Q: What does PBEsol ΔSCF on r²SCAN geometries give for the sodium-vacancy pair (NaCd–VTe) in cubic cadmium telluride (charge +1, atom: Cd with 3 Te at 2.76 Å, 3.6 Å from the defect) (remark: such values missed their lab check, which had only other elements)?
A: The Cd 3d core-electron binding energy shift (ΔCEBE) relative to the pristine lattice is 0.71 eV.